| compound | symmetry | system | functional | remark | ¹⁷⁷Hf Fermi contact hyperfine interaction [MHz] | ¹⁷⁷Hf anisotropic hyperfine parameter b (A∥ = a + 2b) [MHz] |
|---|---|---|---|---|---|---|
| o-hafnium oxide | Pca21 | complex of H at an interstitial site and H at an interstitial site, charge +1, spin 1/2, about C1 symmetry, nucleus: Hf with 7 O at 2.03 to 2.27 Å, 4.65 Å from the atom with the most spin | DD-PBE0 on HSE06 geometries | hardly checked against measurements for such a metal; this charge is never the stable one; the electron may be partly the host's own; the orbital term is left out, and may be large; the isotropic part lacks core polarization | 23.1 | 0.74 |